Computed values

- amorphous In-Ga-Zn oxide (In:Ga:Zn = 1:2:1), O atom (bonded to 2 In and 1 Ga; 3.06 Å from the defect) at an O vacancy holding one H (charge -1; as H on metal; the missing O was bonded to 1 In and 2 Ga; nearest metals In at 1.6 Å, Ga at 1.7 Å, Ga at 2.0 Å, Zn at 3.4 Å and In at 3.8 Å): HSE06 on r2SCAN geometries (remark: such values missed their lab check; a learned potential made the glass; metals trap two of the electrons, and in HSE06 such forms are almost never as stable as charge +1) C_Q (e²qQ/h) of ¹⁷O 3.98 MHz
- SiH3CH3 adsorbed on Si-terminated HfSi(210) (axes b < c < a): optB88-vdW//rev-vdW-DF2 (remark: the same calculation in rev-vdW-DF2 missed its lab check on binding energies) Gibbs free energy change on adsorption (harmonic) at 200 °C and 10 Pa 0.02 eV, Gibbs free energy change on adsorption (harmonic) at 300 °C and 10 Pa 0.27 eV, Gibbs free energy change on adsorption (harmonic) at 400 °C and 10 Pa 0.52 eV
- free-standing (11-20) film of 5 cation layers cut from hexagonal (P-3m1) La2O3, indices defined for lattice constants 3.9, 3.9, 6.1 Å, nothing adsorbed: PBEsol on r2SCAN+rVV10 geometries (remark: not checked against measurements) surface energy (mean of both faces) 1.07 J m-2, energy relative to the bulk hexagonal (P-3m1) phase 553.5 meV per cation, magnitude of the vacuum-level offset between the two faces 0.00 eV
- zinc-blende GaP, Si(P) defect, charge -1, defect conc. 1E20 cm-3, w/o free-carrier scattering: PBEsol (partly with r2SCAN force constants) + T-matrix and Boltzmann transport (remark: the same calculation in r2SCAN missed its lab check on dopants that give free carriers; the defect's scattering is probably a little low) relative lowering of the 300 K lattice thermal conductivity 17 %, increase in thermal resistivity at 300 K 2.2 m K/kW
- aqueous conversion of [Cr(C2H4O7P2)(H2O)4]⁻ (octahedral, quartet, ligand bound by 2 phosphoryl O, protonated at alcohol O) to [Cr(C2H5O7P2)(OH)(H2O)3]⁻ (octahedral, quartet, ligand bound by 2 phosphoryl O, protonated at alcohol O and phosphoryl O), balanced by liquid water; ligand, in any protonation state: 1-hydroxyethane-1,1-diphosphonate: PBE0-D3(BJ)/SMD//B3LYP-D4 with no outer waters (remark: not checked against measurements) ΔG° at 25 °C -6.1 kJ/mol
- splitting of a free GeH3 molecule into neutral GeH2 and H fragments: r2SCAN-D4//ωB97X-D3(BJ) (remark: not checked against measurements) bond cleavage energy at 0 K 2.61 eV
- uncovered (111) face of CoSi2 with a terminal silicon–cobalt–silicon trilayer, surface Co atom (bonded to H and 7 Si; 0.5 Å below the adsorbate-free surface's top heavy atom) beside reacted SiH3(NMe2) (split into C2H8NSi (on Co and Si) and H (on Co and Si)), adsorption density 0.91 nm⁻²: RPBE ΔSCF on r2SCAN+rVV10 geometries (remark: its lab check passed, but had no case like this; other products may be lower) cobalt 2p3/2 core-electron binding energy shift (ΔCEBE) from the same level in the substrate -0.10 eV
- wurtzite ZnO in P63mc, #186, V(Zn)-Cu(Zn), charge -2, spin 1/2, about Cs symmetry, nucleus: O with 1 Cu at 1.92 Å and 3 Zn at 1.94 to 1.98 Å, 1.92 Å from the atom with the most spin: HSE06 ¹⁷O HFC principal value Aii (lowest in magnitude) -4.65 MHz, ¹⁷O HFC principal value Aii (second largest in magnitude) -5.07 MHz, largest-magnitude principal value of the ¹⁷O hyperfine tensor -26.6 MHz, core contribution to the ¹⁷O Fermi contact term 5.14 MHz
- 3C-SiC in F-43m, F on C's site, charge +3, no free-carrier scattering: r2SCAN + T-matrix and Boltzmann transport (remark: this method missed its lab check on dopants that give free carriers; the defect's scattering is probably a little low; rough, as it's largely extrapolated to long waves; rough, as a distortion around the defect is nearly unstable) lattice thermal conductivity at 300 K for a defect concentration of 1 × 10²¹ cm⁻³ 76.3 W m-1 K-1
- Mo (110), bare, reaction [C5H7O2]* + Mo(MeCp)(CO)2(NO) → [C5H7O2]Mo(MeCp)(CO)(NO)* + CO (Mo(MeCp)(CO)2(NO) = dicarbonyl(methylcyclopentadienyl)(nitrosyl)molybdenum) at a full inhibitor layer of acetylacetone (enol) (bound by Hacac → C5H7O2* + ½ H2; 3.3 per nm²), slab cell with a surface area of 1.54 nm²: r2SCAN+rVV10 (remark: an unconfirmed saddle) transition-state Bader charge of the reacting O atom -1.22 e, transition-state Bader charge of the reacting Mo atom 1.60 e, transition-state Bader charge of the reacting C atom 1.00 e
- otherwise H-covered Si(001)-(2×1) with SB steps (rebonded), reaction Si2Cl6(g) → Si2Cl5* + Cl* (dissociative adsorption) at two neighbouring rebonded atoms at a step's foot (bare Si and bare Si), lateral cell area of 4.73 nm²: rev-vdW-DF2//r2SCAN+rVV10 (remark: r2SCAN+rVV10 missed its lab check on barriers; a higher saddle may lie on the way; the saddle covers only part of the step) Ea from the adsorbed state 0.75 eV, apparent barrier referenced to separated reactants -0.74 eV, ΔE‡_rev 2.16 eV, maximum uphill energy along the reaction pathway, from any state to any later one 0.75 eV
- α-cristobalite SiO2(101) with 4.9 single silanols per nm², surface O atom (bonded to Si, and to Mg of the adsorbate; 0.3 Å below the adsorbate-free surface's top heavy atom) beside the adsorbed product of the step Mg-O-H* + Hf(NMe2)4 → Mg-O-Hf(NMe2)3* + HNMe2 (earlier: MgCp2 binds at O-H and loses Cp as CpH, then H2O replaces the grafted group's Cp with OH, releasing CpH), coverage 0.61 per nm²: r2SCAN on r2SCAN+rVV10 geometries (remark: the product may have lower forms) ground-state partial charge on O from Bader analysis -1.60 e, Bader atomic charge q(O) in the core-hole final state, hole charge counted -0.86 e
- β-Si3N4(10-10) with 4.5 NH2/nm² and 4.5 NH/nm², band of the Si-N stretch of NH2 bonded to Si (mixed with the motion of the slab's own bonds; 3 modes per cell), A_cell = 1.3 nm²: r2SCAN+rVV10 (remark: such values missed their lab check in r2SCAN+rVV10) min. harmonic freq. in the band 846 1/cm, harmonic wavenumber of the highest mode in the band 866 1/cm
- ordered Hf0.5Zr0.5O2 in Pc, #7, K(i) defect, ordered alloy, at the energy minimum of the migration path: r2SCAN (remark: a rival form or path lies close; not checked against measurements) relaxation volume for q = +1, EF at the VBM 19.0 Å³, V_rel (q = +1, EF = CBM) 21.1 Å³
- 4H polytype of SiC (P6₃mc) with gallium substituted for 2.08% of its carbon atoms (1.0×10²¹ dopants per cm³), neutral dopants periodically arranged on hexagonal sites (4 Si neighbors, symmetry 3m), undoped lattice constants from r2SCAN, SOC omitted: r2SCAN (remark: not checked against measurements; another form is close in energy, and other methods may prefer it; the valence band edge is ill-defined) computed mean energy of the minority-spin Ga p level in the gap (above the valence band edge) 0.94 eV, computed bottom of the minority-spin Ga p level in the gap (above the valence band edge) 0.68 eV, computed top of the minority-spin Ga p level in the gap (above the valence band edge) 1.14 eV, filling of the minority-spin Ga p level in the gap 67 %, share on Ga of the minority-spin Ga p level in the gap 30 %
- Cl adsorbed on clean Cu(110), coverage 5.6 nm⁻², reaction 1/2 Cl2(g) → Cl(surface), A = 0.72 nm² per surface cell: rev-vdW-DF2//r2SCAN+rVV10 (remark: r2SCAN+rVV10 missed its lab check) mean differential reaction energy over the range from zero to this coverage -2.23 eV, ΔEr averaged over the coverage interval starting at 2.8 nm⁻² and ending at this coverage -2.25 eV